DFT results

With r2SCAN meta-GGA, we obtain for a neutral I vacancy (site 1 of 2) in CoI3 [C2/m] (32-atom cell) a net spin moment of the cell of 3 μB and a largest spin moment on one atom of 1.461 μB.
With MS1, we obtain for Cs2MgBr4 [I4/mmm] a mean electron mass of 0.41 m_e.
Calculations on Cu substituting for Ni (next to 3 Sb) in La2Ni2SbP [P-6m2] (1 in 8) with r2SCAN meta-GGA yield a lattice constant a of 4.208 Å, a lattice constant c of 8.492 Å, a mean distance from the doped site to its 3 nearest neighbours of 2.458 Å and a change in volume per atom of 0.660 %.
With DFT-LDA, we obtain for a Ga-on-Si substitution in SiS2 [P2_1/c] (1 out of 12) (remark: doubtful: the moment doesn't fit the electron count, so bands are partly filled on this k-mesh) a net spin moment of the cell of 0.826 μB and a largest spin moment on one atom of 0.132 μB.
Calculations on a neutral W-on-Sn antisite defect (site 2 of 2) in WPd12Sn3 [P4/mmm] (32-site supercell) with r2SCAN meta-GGA yield a density of states within about 0.4 eV of the Fermi level of 0.668 states/eV per atom.
With DFT (PBEsol), we obtain for monoclinic Cu2GeS3 [Cc] a volume of 18.1 Å³/atom.
With r2SCAN meta-GGA, we obtain for neutral B in an interstitial position in Rh4Sn3Sb [Pm] (32-site supercell) a density of states within about 0.4 eV of the Fermi level of 0.318 states/eV per atom.
With HSE12, we obtain for Pb2CdSe3 (10-10) [P-3m1] (14.6-Å-thick slab) an ionization energy of 5.27 eV.
With r2SCAN meta-GGA, we obtain for GdLuO3 (001) [Pnma] (8.4-Å-thick slab) (remark: doubtful: it includes the strain energy of another functional's geometry) a surface energy of 1.41 J/m2.
With DFT (PBEsol), we obtain for Ba3Sc2Bi4 [C2/m] a shortest distance between two atoms of 2.792 Å.
With HSE06 hybrid DFT, we obtain for TiW2Mo4Al [R-3m] a density of states within about 0.4 eV of the Fermi level of 0.651 states/eV per atom.
With DFT (PBEsol), we obtain for a substitutional Re impurity in Ni (1 out of 27) a substitution energy of 0.07 eV.